1. Mo₃Cr₅ [#65]: DFT (r2SCAN) saturation magnetization 0.042 T, DOS spin polarization at EF -4 %